Computed values

SiH2Br* → SiHBr* + H* on Mo(321) by harmonic transition-state theory on rev-vdW-DF2 (remark: this method missed its lab check on barriers; the saddle has no imaginary mode on a rigid slab) => 200 °C forward rate constant, log10(k/s⁻¹) 12.4, 300 °C forward rate constant, log10(k/s⁻¹) 12.4, 400 °C forward rate constant, log10(k/s⁻¹) 12.4, log10 of the reverse reaction rate per site in s⁻¹ at unit coverages and 300 °C 6.0
decomposition of adsorbed CHNH to adsorbed CNH and adsorbed H on the nitrogen-terminated (10-11) face of ε-TaN by harmonic transition-state theory on optB88-vdW//rev-vdW-DF2 (remark: the same calculation in rev-vdW-DF2 missed its lab check on barriers) => 200 °C forward rate constant, log10(k/s⁻¹) -1.7, 300 °C forward rate constant, log10(k/s⁻¹) 1.0, 400 °C forward rate constant, log10(k/s⁻¹) 2.9, log10 of the reverse reaction rate per site in s⁻¹ at unit coverages and 300 °C 2.2
formation of 2 O* from surface-bound O2 on the (0001) facet of Ru with 1.3 Cp rings per nm² already adsorbed, 1.59 nm² cell by harmonic transition-state theory on r²SCAN+rVV10//rev-vdW-DF2 (remark: the same calculation in rev-vdW-DF2 missed its lab check on clean surfaces' barriers; an adsorbed state may be short-lived; it may split as it lands) => 200 °C forward rate constant, log10(k/s⁻¹) 12.8, 300 °C forward rate constant, log10(k/s⁻¹) 12.9, 400 °C forward rate constant, log10(k/s⁻¹) 12.9
reaction HiPr-amd* → iPr-amd* + H* on Cu(111), HiPr-amd: N,N'-diisopropylacetamidine, iPr-amd: N,N'-diisopropylacetamidinate by harmonic transition-state theory on rev-vdW-DF2 (remark: this method missed its lab check on barriers) => 200 °C forward rate constant, log10(k/s⁻¹) 4.5, 300 °C forward rate constant, log10(k/s⁻¹) 5.9, 400 °C forward rate constant, log10(k/s⁻¹) 7.0, log10 of the reverse reaction rate per site in s⁻¹ at unit coverages and 300 °C 7.0, log10 of the probability of reaction per surface impingement from the gas at 300 °C -3.5
the reaction BCl* + H* → HCl* + B* on Rh(211) by harmonic transition-state theory on r²SCAN+rVV10//rev-vdW-DF2 (remark: the same calculation in rev-vdW-DF2 missed its lab check on barriers; freeing the products takes more than this barrier; probably too high; only an estimate, as no saddle converged; the slab's lower magnetic state isn't used; a reactant or product has no intact minimum) => log10 of the forward rate constant in s⁻¹ at 200 °C, per site at unit coverages 1.2, log10 of the forward rate constant in s⁻¹ at 300 °C, per site at unit coverages 3.6, log10 of the forward rate constant in s⁻¹ at 400 °C, per site at unit coverages 5.3
SiI2N(C(CH3)(NCH3))(CH3)* → Me-amd* + SiI2* on Si-terminated RhSi(011) (MnP-type, b < a < c), Me-amd: N,N'-dimethylacetamidinate by harmonic transition-state theory on r²SCAN+rVV10//rev-vdW-DF2 (remark: the same calculation in rev-vdW-DF2 missed its lab check on barriers) => 200 °C forward rate constant, log10(k/s⁻¹) 5.2, 300 °C forward rate constant, log10(k/s⁻¹) 6.4, 400 °C forward rate constant, log10(k/s⁻¹) 7.3, log10 of the reverse reaction rate per site in s⁻¹ at unit coverages and 300 °C 3.6
SiHOC(CF3)(CHC(CF3)(O))(a) → SiOC(CF3)(CHC(CF3)(O))(a) + H(a) on iridium(111) by harmonic transition-state theory on optB88-vdW//rev-vdW-DF2 (remark: the same calculation in rev-vdW-DF2 missed its lab check on barriers) => 200 °C forward rate constant, log10(k/s⁻¹) 9.3, 300 °C forward rate constant, log10(k/s⁻¹) 10.0, 400 °C forward rate constant, log10(k/s⁻¹) 10.5, log10 of the reverse reaction rate per site in s⁻¹ at unit coverages and 300 °C 9.5
the reaction CCC* → C2* + C* on Si-terminated tetragonal MoSi2(112) by harmonic transition-state theory on r²SCAN+rVV10//rev-vdW-DF2 (remark: the same calculation in rev-vdW-DF2 missed its lab check on barriers; the surface itself rearranges) => 200 °C forward rate constant, log10(k/s⁻¹) -7.7, 300 °C forward rate constant, log10(k/s⁻¹) -4.1, 400 °C forward rate constant, log10(k/s⁻¹) -1.6, log10 of the reverse reaction rate per site in s⁻¹ at unit coverages and 300 °C 7.1